Simulation summary

r²SCAN+rVV10 run on amorphous HfO2 film surface with an areal OH density of 6.7/nm², reaction MoO2Cl2 → MoO2Cl* + Cl* at a full inhibitor layer of butylphosphonic acid (bound by BuPO3H2 + OH* → PC4H10O3* + H2O; 3.3 per nm²), less one molecule per cell,, in-plane cell area 1.19 nm² (remark: one patch of a glass that a learned potential made) finished: atoms-in-molecules (AIM) charge of the reacting O atom at the transition state = -1.28 e, atoms-in-molecules (AIM) charge of the reacting Hf atom at the transition state = 2.69 e, atoms-in-molecules (AIM) charge of the reacting Mo atom at the transition state = 2.60 e, atoms-in-molecules (AIM) charge of the reacting Cl atom at the transition state = -0.69 e
TASK on r²SCAN+rVV10 geometries run on (001)-oriented polar orthorhombic HfO2 (space group Pca2_1) between short-circuited (0001)-oriented rhenium electrodes, single-domain film of 8 cation planes, atomically sharp contacts to hcp rhenium strained to match it, polarization with respect to the cubic fluorite phase (remark: not checked against measurements; the electrode is strained by up to 5.3%) finished: out-of-plane electric field E_z inside the film (negative if antiparallel to P) = 6.7 MV/cm